Compound; Space group; System; Method; Remark; γ_surf [J m⁻²]
LaRu2B2; Fddd, no. 70; (010)-oriented surface, 9.1 Å slab; HSE03; doubtful: it includes the strain energy of another functional's geometry; 2.05
Y3Ni2Si2; Immm, no. 71; (010)-oriented surface, 10.1 Å slab; HISS; doubtful: it includes the strain energy of another functional's geometry; 1.66
Ti4In; Immm, no. 71; (010)-oriented surface, 5.8 Å slab; HSE; doubtful: it includes the strain energy of another functional's geometry; 1.97
RhPt2Bi4; C2/m, no. 12; (001)-oriented surface, 6.1 Å slab; MS1; doubtful: it includes the strain energy of another functional's geometry; 0.91
chalcopyrite CuBSe2; I-42d, no. 122; (110)-oriented surface, 5.6 Å slab; HISS; doubtful: it includes the strain energy of another functional's geometry; 0.33
Hf2VN3; P-3m1, no. 164; (10-10)-oriented surface, 8.1 Å slab; r2SCAN+SOC; doubtful: it includes the strain energy of another functional's geometry; 2.51
MgRh2In; Fm-3m, no. 225; (110)-oriented surface, 4.4 Å slab; PET-OMAD-S (machine-learned potential); -; 1.59
ZrCu2Zn; Fm-3m; (110) surface, 10.8 Å film; HSE12s; doubtful: it includes the strain energy of another functional's geometry; 1.79
NiCuTe; F-43m; (110) surface, 10.2 Å film; r²SCAN; doubtful: it includes the strain energy of another functional's geometry; 0.75
ScZrGe; P4/nmm, no. 129; (001)-oriented surface, 15.0 Å slab; HISS; doubtful: it includes the strain energy of another functional's geometry; 1.03
YRhPdIn; F-43m, no. 216; (110)-oriented surface, 7.0 Å slab; HSE; doubtful: it includes the strain energy of another functional's geometry; 1.11
MgY2Ga2; P4/mbm; (100) surface, 3.7 Å film; PET-OMAD-S (machine-learned potential); -; 1.29
Mg2HfPt3; P-3m1, no. 164; (10-10)-oriented surface, 11.8 Å slab; HSE; doubtful: it includes the strain energy of another functional's geometry; 1.61
Ti4CSb2; I4/mmm, no. 139; (001)-oriented surface, 7.0 Å slab; r2SCAN+SOC; -; 0.71
CaAu3Sn3; P2_1/m, no. 11; (010)-oriented surface, 4.7 Å slab; r2SCAN+SOC; doubtful: it includes the strain energy of another functional's geometry; 0.59
PdCu3; I4/mmm, no. 139; (100)-oriented surface, 9.2 Å slab; PET-OMat-S (machine-learned potential); -; 1.57